compound & system & theory & remark & result \\
\hline
freestanding (111) membrane of 5 cation layers taken from the rhombohedral R3 polymorph of HfO$_2$ & indexed on a 5.1 × 5.1 × 5.1 Å cell, with 2 H2O taken up on each face per 44 Å² cell, faces named by its polarization as cut & PBEsol on r2SCAN+rVV10 geometries & not checked against measurements; the film left that phase as it relaxed, and what it became depends on the search; sensitive to the arrangement of H & vacuum level (VL) offset of the +P face with respect to the −P face 0.00 eV \\
slab model of the orthorhombic Pca21 ZrO$_2$ (011) surface (free-standing, 8 cation layers) & P ∥ c, 2 H$_2$O(ads) per face, 38 Å² cell & r2SCAN on r2SCAN+rVV10 geometries & not checked against measurements; it may have no barrier to the lower form; sensitive to the arrangement of H; only metastable & vacuum level (VL) offset of the +P face with respect to the −P face -2.05 eV \\
a free-standing (111) film of 3 cation layers cut from polar orthorhombic (Pca21) Hf0.5Zr0.5O2 & polar axis c, Hf and Zr in alternate planes, with 4 H2O taken up on each face per 45 Å² cell & HSE06 on r2SCAN+rVV10 geometries & not checked against measurements; some molecules are loosely bound and turn easily; sensitive to the arrangement of H & vacuum level (VL) offset of the +P face with respect to the −P face -2.49 eV; change in ionization potential relative to the bare film (from the bulk VBM, averaged over both surfaces) -0.63 eV \\